* In2LaS4 [#65]: PET-OMAD-S (machine-learned potential) Voigt–Reuss–Hill shear modulus 20.83 GPa, Young's modulus (Voigt–Reuss–Hill average) 54.77 GPa, maximum zone-centre vibrational frequency of the computational cell 232.3 cm⁻¹, VRH Poisson's ratio 0.315, longitudinal wave velocity of the polycrystalline aggregate 3.921 km s⁻¹, transverse sound velocity vt of the polycrystalline aggregate 2.039 km s⁻¹
* CuNiLi2O4 [#10], substitutional Ag on the Ni site, 1 in 4: DFT (r2SCAN) substitution energy E_sub 3.8 eV
* Sr2Pt2GaAl [Ibam], (110) surface, 11.4 Å film: PET-OMAD-S (machine-learned potential) E_surf 0.8 J/m²
* SnGe2 (001) surface [#141], 9.0 Å film, hydrogen-capped: hybrid DFT (HSE06) theoretical lowest direct bandgap 1.361 eV
* AlFe5Ti4 [#123], neutral missing Fe atom (next to 6 Fe and 8 Ti), 40-atom cell: DFT (r2SCAN) near-Fermi-level density of states (DOS, window half-width ≈ 0.4 eV) 0.555 states/eV per atom
* Sr5CaZn6 [C2/m], La substituting for Sr (site 3 of 3), 1 in 15: SevenNet-0 (machine-learned potential) substitution energy E_sub -0.4 eV
* InPtV6 [#200], neutral Pt on the In site, 32-atom cell: DFT (r2SCAN) mean radial shift ⟨Δr⟩ of the defect's first neighbours (negative if inward) -0.057 angstrom, maximum host-atom displacement 0.061 angstrom
* Hf3Zr3GeSi2 [#189]: MS-B86bl near-Fermi-level density of states (DOS, window half-width ≈ 0.4 eV) 0.634 states/eV per atom
* AgZrHf2N [#10]: TM near-Fermi-level density of states (DOS, window half-width ≈ 0.4 eV) 0.531 states/eV per atom
* ScZrTe [P4/nmm], (100) surface, 12.2 Å film: DFT (PBEsol) work function Φ 3.5 eV
* Sc4Au3In [R-3m], neutral Au vacancy (14-fold site), 32-atom cell: OFR2 near-Fermi-level density of states (DOS, window half-width ≈ 0.4 eV) 0.798 states/eV per atom
* La4SbN2 [P21/m], neutral Sb vacancy, 28-atom cell: hybrid DFT (HSE06) near-Fermi-level density of states (DOS, window half-width ≈ 0.4 eV) 0.545 states/eV per atom
* HgCd2Mg3Te6 [#8]: DD-RSH-CAM theoretical largest energy gap near the Fermi level 2.023 eV, theoretical energy gap between occupied and unoccupied states 2.023 eV
* C14 Ni3Nb2Si (10-10) surface, 8.3 Å film: DFT (LDA) (remark: doubtful: it includes the strain energy of another functional's geometry) E_surf 2.8 J/m²
* Ti3HfN4 [#12], substitutional Mo on the Ti site (site 2 of 3), 1 in 18: r²SCAN+D3(BJ)-ATM near-Fermi-level density of states (DOS, window half-width ≈ 0.4 eV) 0.388 states/eV per atom
* PbPd2La2 [#127], substitutional Sn on the Pb site, 1 in 6: PET-MAD-S 1.6 (machine-learned potential) substitution energy E_sub -0.3 eV
* AgScLa2 [#99], neutral Sc on the Ag site, 32-atom cell: DFT (r2SCAN) near-Fermi-level density of states (DOS, window half-width ≈ 0.4 eV) 1.371 states/eV per atom
* Hf2Ir [I4/mcm], Ag substituting for Ir, 12.5% Ag: DFT (r2SCAN) unit cell dimension a 6.467 angstrom, c-axis length 5.684 angstrom, average distance from the impurity site to the 10 nearest atoms 2.840 angstrom, relative variation of the volume per atom 0.355 %
* ZnAgPtSc, slab model of the (110) surface, about 9 Å thick, with Cd for the outermost Ag: BEEF-vdW work function Φ 4.1 eV
* lanthanum cuprate [#64], substitutional Te on the Cu site, 1 in 4: DFT (PBEsol) near-Fermi-level density of states (DOS, window half-width ≈ 0.4 eV) 0.111 states/eV per atom
* SnPd2La2 [#127]: SevenNet-l3i5 (machine-learned potential) Voigt–Reuss–Hill shear modulus 15.01 GPa, Young's modulus (Voigt–Reuss–Hill average) 42.07 GPa, second-order elastic constant C11 87.59 GPa, second-order elastic constant C12 57.67 GPa, second-order elastic constant C13 65.74 GPa, second-order elastic constant C33 90.91 GPa
* CsB3H3 [#225], neutral missing B atom, 28-atom cell, from the pure elements: DFT (LDA) (remark: doubtful: it includes the strain energy of another functional's geometry) ΔEf 3.0 eV
* scandium(III) selenide (001) surface [#70], 5.7 Å film: DFT (PBEsol) valence band maximum below the vacuum level 5.1 eV
* W5MoBa2Se6 [#6]: PET-MAD-S 1.6 (machine-learned potential) transverse sound velocity vt of the polycrystalline aggregate 1.797 km s⁻¹, elastic-constant Debye temperature TD 209.8 K